r2SCAN+D3(BJ) gives a vanadium-on-Ta substitution in rhombohedral S2Ta (R-3m) (1 out of 8) (remark: doubtful) a net spin moment of the cell of 2.756 μB.
HSE06 gives a neutral Cd vacancy in Rb2CdSn (Cmcm) (32-atom cell, from the pure elements) (remark: doubtful: it includes the strain energy of another functional's geometry) a defect formation energy of 1.49 eV.
r2SCAN+rVV10 predicts that the (110) surface of monoclinic BeCl3Tl (C2/m) (6.8 Å slab) has an electron affinity of 2.02 eV.
LC-ωPBE predicts that tetragonal Cd2Mg3Te6Zn (P-4m2) has a calculated widest gap near the Fermi level of 6.926 eV and a calculated gap between filled and empty levels of 6.926 eV.
r2SCAN gives ZrTi5Pt4Ni2 (Pm) an energy of formation of -0.82 eV per atom.
r2SCAN gives BaMgBiH (P4/nmm) a calculated band gap of 1.08 eV.
PBEsol predicts that the (100) surface of orthorhombic Cd2SSe (Pmmn) (3.9 Å slab) has a surface energy of 0.45 J/m².
TM predicts that the neutral Au vacancy in hexagonal AuLa2Si2Zn (P-6m2) (24-site supercell, all Δμ = 0 relative to the elemental phases) (remark: doubtful: it includes the strain energy of another functional's geometry) has a defect formation energy of 2.05 eV.
r2SCAN predicts that orthorhombic AsLaTe (Pnma) has a calculated band gap of 0.22 eV.
PET-MAD-S 1.6 (machine-learned potential) gives an In-on-Zn substitution in tetragonal MgTiZn2 (P4/mmm) (1 out of 16) a substitution energy of 0.10 eV.
r2SCAN gives the (010) surface of IrNi5 (Cm) (6.4 Å film) a surface energy of 2.43 J/m².
MACE-MPA-0 (machine-learned potential) predicts that orthorhombic FeHf2Ta (Fmmm) has a volume of 17.8 Å³ per atom.